Computed values

According to rev-vdW-DF2, gaseous Fe2(C2H4OSe2)(CO)6 (C2H4OSe2 has SMILES [Se-]COC[Se-]) (from the crystal with space group P21, 2 formula units per primitive cell, an ordered model of a disordered crystal) has a dipole moment magnitude of 4.38 D, a lowest harmonic frequency ω_min of 25 1/cm, a mean Fe–C bond distance of 1.769 Å, a mean Fe–Se bond distance of 2.384 Å and a mean d(Fe···Fe), bridged of 2.558 Å.
At the optB88-vdW//rev-vdW-DF2 level, an adlayer of Cp on Si-terminated Mo5Si3(110) (1.68 nm² cell) (remark: not checked against measurements) shows an E_form per adsorbate (mean, 0.6 nm⁻², reference states CH4(g), H2(g)) of 5.17 eV, an E_form per adsorbate (mean, 1.2 nm⁻², reference states CH4(g), H2(g)) of 5.16 eV, an E_form per adsorbate (mean, 1.8 nm⁻², reference states CH4(g), H2(g)) of 5.16 eV, an E_form per adsorbate (mean, 2.4 nm⁻², reference states CH4(g), H2(g)) of 5.20 eV, an E_form per adsorbate (mean, 3.0 nm⁻², reference states CH4(g), H2(g)) of 5.30 eV and an E_form per adsorbate (mean, 3.6 nm⁻², reference states CH4(g), H2(g)) of 5.33 eV.